Computed values

Calculations on Y$_{2}$Ta$_{2}$C$_{3}$ in No. 2 with r2SCAN+SOC yield a mean density of states in a window of roughly ±0.4 eV centred on E$_{F}$ of 0.388 states/eV per atom. Calculations on Co$_{2}$NiCuAl$_{4}$ in No. 123 with DFT (PBEsol) yield a mean density of states in a window of roughly ±0.4 eV centred on E$_{F}$ of 0.538 states/eV per atom, a spin polarization ratio near the Fermi energy of -4.23 % and a highest spin moment of any atom of 0.284 Bohr magnetons. With r2SCAN meta-GGA, we obtain for a neutral Ge vacancy (site 6 of 10) in Ge10Si5C in Pm (64-atom cell) a mean density of states in a window of roughly ±0.4 eV centred on E$_{F}$ of 0.116 states/eV per atom. Calculations on φ-AgIn$_{2}$ with MVS yield a mean density of states in a window of roughly ±0.4 eV centred on E$_{F}$ of 0.357 states/eV per atom. Calculations on Ta$_{10}$IrPd in No. 2 with r2SCAN meta-GGA yield a mean density of states in a window of roughly ±0.4 eV centred on E$_{F}$ of 0.640 states/eV per atom, a Voigt–Reuss–Hill shear modulus of 82.75 GPa, a Hill-averaged Young's modulus of 220.9 GPa, an energy of mixing ΔE$_{mix}$ (reference states: Ta$_{5}$Pd and Ta$_{5}$Ir, both in space group C2/m) of -2.672 meV/atom, a Poisson's ratio (Voigt–Reuss–Hill average) of 0.335 and a longitudinal sound velocity v$_{l}$ (polycrystalline) of 4.452 km s⁻¹. Calculations on Zr$_{6}$MnSnPb in No. 174 with WC yield a mean density of states in a window of roughly ±0.4 eV centred on E$_{F}$ of 1.069 states/eV per atom. With HSEsol, we obtain for MnVB$_{6}$ in No. 8 a mean density of states in a window of roughly ±0.4 eV centred on E$_{F}$ of 0.139 states/eV per atom, a spin polarization ratio near the Fermi energy of 32.16 %, a highest spin moment of any atom of 2.262 Bohr magnetons and an energy of mixing ΔE$_{mix}$ (reference states: VB$_{3}$ and MnB$_{3}$, both in space group C2/m) of 25.03 meV/atom. With r2SCAN meta-GGA, we obtain for AuAgSn$_{4}$ in No. 12 a mean density of states in a window of roughly ±0.4 eV centred on E$_{F}$ of 0.410 states/eV per atom. With HSE06 hybrid DFT, we obtain for Ta3Nb2Au in Cmmm a mean density of states in a window of roughly ±0.4 eV centred on E$_{F}$ of 0.653 states/eV per atom and an energy of mixing ΔE$_{mix}$ (reference states: Nb$_{5}$Au and Ta$_{5}$Au, both in space group Cmmm) of -26.20 meV/atom. With SOGGA11, we obtain for SrMg$_{2}$Au in No. 63 a mean density of states in a window of roughly ±0.4 eV centred on E$_{F}$ of 0.555 states/eV per atom. Calculations on Bi substituting for Sn ($\mathrm{Bi_{Sn}}$) in NiAs-type PtSn (1 in 16) with DFT-LDA yield a mean density of states in a window of roughly ±0.4 eV centred on E$_{F}$ of 0.403 states/eV per atom. Calculations on Ta$_{2}$CN in No. 187 with AM05 yield a mean density of states in a window of roughly ±0.4 eV centred on E$_{F}$ of 0.509 states/eV per atom. With DFT (PBEsol), we obtain for Sc9Bi3C2N in P-3m1 a mean density of states in a window of roughly ±0.4 eV centred on E$_{F}$ of 0.728 states/eV per atom, a Voigt–Reuss–Hill shear modulus of 70.00 GPa, a Hill-averaged Young's modulus of 171.3 GPa, a highest Gamma-point phonon wavenumber of the calculated cell of 499.5 1/cm, an energy of mixing ΔE$_{mix}$ (reference states: Sc$_{3}$BiN and Sc$_{3}$BiC, both in space group Pm$\bar{3}$m) of 0.032 meV/atom and a Poisson's ratio (Voigt–Reuss–Hill average) of 0.224. With r2SCAN+D3(BJ)-ATM, we obtain for a neutral As vacancy in Pd4Cu3As in I4/mmm (32-atom cell) a mean density of states in a window of roughly ±0.4 eV centred on E$_{F}$ of 0.354 states/eV per atom. Calculations on Bi substituting for Ge ($\mathrm{Bi_{Ge}}$) in Ti$_{3}$Ge in No. 139 (1 in 9) with r2SCAN+SOC yield a mean density of states in a window of roughly ±0.4 eV centred on E$_{F}$ of 1.035 states/eV per atom. Calculations on CsCl-type CoSi in Pm-3m with r2SCAN meta-GGA yield a mean density of states in a window of roughly ±0.4 eV centred on E$_{F}$ of 0.494 states/eV per atom, a spin polarization ratio near the Fermi energy of -63.60 % and a highest spin moment of any atom of 0.966 Bohr magnetons.